Computed values

DFT (r2SCAN) run on Ga4NP3 (#156) finished: cell volume per atom = 18.0 Å^3/atom
DFT-PBEsol run on ordered MgHfPt2Sb0.5As1.5 (#5) finished: cell volume per atom = 19.4 Å^3/atom
PET-OMat-S (machine-learned potential) run on rhombohedral europium oxide fluoride finished: cell volume per atom = 14.7 Å^3/atom
DFT-PBEsol run on Ti2FePtSb2 (I-42d) finished: cell volume per atom = 18.0 Å^3/atom